Computed values

formula & system & theory & remark & core-level Y 3d5/2 binding energy (from the vacuum level of the adsorbate-free surface, calibrated to one measured line) [eV] \\
\hline
hydroxyl-terminated bixbyite Y2O3(111) with 3.1 bridging OH groups per square nanometer & surface Y atom (bonded to 5 O, and to O of the adsorbate; 1.5 Å below the adsorbate-free surface's top heavy atom; one of 2 alike) beside reacted acetic acid (split into C2H3O2 (on Y) and H (on O)), adsorbed at an areal density of 0.52/nm² & r2SCAN ΔSCF on r2SCAN+rVV10 geometries & its lab check passed, but had no case like this; its calibration, in a metal, may not carry over; other products may be lower; less sure for a transition metal in a compound & 160.49 \\